Computed values

We ran transition-state theory on rev-vdW-DF2//r²SCAN+rVV10 on MoO2Cl2 adsorbed on a full inhibitor layer of bis(dimethylamino)dimethylsilane (bound by SiMe2(NMe2)2 + H* → SiC4H12N* + C2H7N; 2.1 per nm²) on a-SiO₂ with a surface OH coverage of 4.1 per nm² (in-plane cell area 1.45 nm²) (remark: not checked against measurements; one patch of a glass that a learned potential made; the slab has a lower form; with estimated vibrations) and found that its Arrhenius activation energy E_a,des for desorption of the intact molecule, T = 400 °C is 0.70 eV, its base-10 logarithm of the rate constant for desorption of the intact molecule in s⁻¹ at 250 °C is 10.8 and its base-10 logarithm of the rate constant for desorption of the intact molecule in s⁻¹ at 400 °C is 12.3.